Computed values

- Sn on the Al site at the (101)[010] symmetric tilt grain boundary in θ-CuAl2, 1 solute atom per 0.92 nm²: PBEsol (remark: not checked against measurements; a lower structure of the clean boundary exists) Rice-Wang change in the work of separation per solute atom (negative if embrittling) (solute at its most stable site on either fracture surface) -0.62 eV
- Cu segregated at the Σ9 (221)[1-10] symmetric tilt grain boundary in fcc Ir, 1 solute atom per 0.89 nm²: r²SCAN (remark: only its sign was checked against measurements) Rice-Wang change in the work of separation per solute atom (negative if embrittling) (solute at its most stable site on either fracture surface) -0.60 eV, change in the work of separation per area (solute at its most stable site on either fracture surface) -0.11 J/m²
- S at the coincidence-site interface formed by Cu(111) and wurtzite-type AlN(0001) with Al termination, one solute per 0.72 nm² of interface, lattice-matched at 13:9 surface cells with a 13.9° twist, mismatch strain of -2.2% and -2.2% taken up by AlN: r²SCAN (remark: this method missed its lab check; an idealized interface, with no sites tried inside the AlN; the conductor would break within itself first) Rice-Wang change in the work of separation per solute atom (negative if embrittling) (solute on the Cu fracture surface) -0.84 eV, change in the work of separation per area (solute on the Cu fracture surface) -0.19 J/m²
- substitutional As on Si sites at the MoSi2(110)/TiN(111) interface (tetragonal MoSi2, Ti-terminated TiN), one solute per 0.71 nm² of interface, lattice-matched at 4:9 surface cells with a 0.1° twist, mismatch strain of 0.9% and 0.6% taken up by TiN: RPBE (remark: the same calculation in r2SCAN missed its lab check; an idealized interface, with no sites tried inside the TiN; the conductor would break within itself first) Rice-Wang change in the work of separation per solute atom (negative if embrittling) (solute on the MoSi2 fracture surface) -0.56 eV
- fcc Au Σ7 (321)[-111] symmetrical tilt boundary containing Tl, 1 solute atom per 0.95 nm²: RPBE (remark: only its sign in r2SCAN was checked against measurements) Rice-Wang change in the work of separation per solute atom (negative if embrittling) (solute left where the cleavage finds it) -0.75 eV
- Mg substituting for Ru at the Σ5 (310)[001] symmetric tilt grain boundary in RuAl with the CsCl structure, 1 solute atom per 0.84 nm²: r²SCAN (remark: not checked against measurements) Rice-Wang change in the work of separation per solute atom (negative if embrittling) (solute at its most stable site on either fracture surface) -1.34 eV, change in the work of separation per area (solute at its most stable site on either fracture surface) -0.25 J/m², free-surface segregation energy from a substitutional site in bulk RuAl (negative if bound) (solute at its most stable site on either fracture surface) -2.41 eV
- P at the Mo(001)/TiN(001) coincidence interface, one solute per 0.79 nm² of interface, lattice-matched at 8:9 surface cells with a 45° twist, mismatch strain of -0.7% and -0.7% taken up by TiN: PBEsol (remark: the same calculation in r2SCAN missed its lab check; an idealized interface, with no sites tried inside the TiN) Rice-Wang change in the work of separation per solute atom (negative if embrittling) (solute on the TiN fracture surface) 2.64 eV
- Zr at the fcc Cu Σ5 (210)[001] symmetric tilt GB, 1 solute atom per 0.86 nm²: RPBE (remark: only its sign in r2SCAN was checked against measurements) Rice-Wang change in the work of separation per solute atom (negative if embrittling) (solute at its most stable site on either fracture surface) 0.78 eV
- Cu substituting for Al at the Σ11 (113)[1-10] symmetric tilt grain boundary in L12 Al3Sc, one solute atom per 1.11 nm²: r²SCAN (remark: not checked against measurements) Rice-Wang change in the work of separation per solute atom (negative if embrittling) (solute at its most stable site on either fracture surface) -0.03 eV, change in the work of separation per area (solute at its most stable site on either fracture surface) 0.00 J/m², free-surface segregation energy from a substitutional site in bulk Al3Sc (negative if bound) (solute at its most stable site on either fracture surface) 0.09 eV
- S at the Σ11 (113)[1-10] symmetric tilt grain boundary in bcc Mo, 1 solute atom per 0.99 nm²: RPBE (remark: only its sign in r2SCAN was checked against measurements) Rice-Wang change in the work of separation per solute atom (negative if embrittling) (solute left where the cleavage finds it) -1.67 eV
- H at the (11-23)[1-100] symmetric tilt grain boundary in hcp Ru, one solute atom per 0.83 nm²: RPBE (remark: only its sign in r2SCAN was checked against measurements) Rice-Wang change in the work of separation per solute atom (negative if embrittling) (solute left where the cleavage finds it) -0.71 eV
- B segregant at the O-terminated Mo(110)/SiO2(0001) coincidence interface (SiO2 as α-quartz), one solute per 1.19 nm² of interface, lattice-matched at 17:6 surface cells with a 4.7° twist, mismatch strain of -0.9% and -4.3% taken up by SiO2: PBEsol (remark: the same calculation in r2SCAN missed its lab check; an idealized interface, with no sites tried inside the SiO2; the partner has distorted; the conductor would break within itself first; the fracture surfaces are metastable; the bare oxygen-rich face may have a lower form) Rice-Wang change in the work of separation per solute atom (negative if embrittling) (solute on the Mo fracture surface) -0.76 eV
- Si at the Mo/TaN coincidence phase boundary, (110) plane of Mo against the Ta-terminated (0001) plane of WC-type TaN, one solute per 1.05 nm² of interface, lattice-matched at 15:14 surface cells with a 0.4° twist, mismatch strain of 1.4% and -0.7% taken up by TaN: RPBE (remark: the same calculation in r2SCAN missed its lab check; an idealized interface, with no sites tried inside the TaN) Rice-Wang change in the work of separation per solute atom (negative if embrittling) (solute on the Mo fracture surface) -0.75 eV
- molybdenum substituted for silicon at the (110) twin boundary in MnP-structured NiSi, 1 solute atom per 0.68 nm²: r²SCAN (remark: not checked against measurements; the fracture surfaces are metastable) Rice-Wang change in the work of separation per solute atom (negative if embrittling) (solute left where the cleavage finds it) 0.31 eV, change in the work of separation per area (solute left where the cleavage finds it) 0.07 J/m², free-surface segregation energy from a substitutional site in bulk NiSi (negative if bound) (solute left where the cleavage finds it) -0.99 eV
- P_Al substitutional defect at the coincidence-site interface of Al3Sc(111) and TiN(111), the latter N-terminated, one solute per 0.87 nm² of interface, lattice-matched at 1:4 surface cells with a 0° twist, mismatch strain of -3.4% and -3.4% taken up by TiN: RPBE (remark: the same calculation in r2SCAN missed its lab check; an idealized interface, with no sites tried inside the TiN; the conductor would break within itself first) Rice-Wang change in the work of separation per solute atom (negative if embrittling) (solute on the Al3Sc fracture surface) -0.84 eV
- interstitial B atom at the (211) twin interface of MoSi2 (C11b), 1 solute atom per 0.85 nm²: RPBE (remark: not checked against measurements) Rice-Wang change in the work of separation per solute atom (negative if embrittling) (solute left where the cleavage finds it) -0.23 eV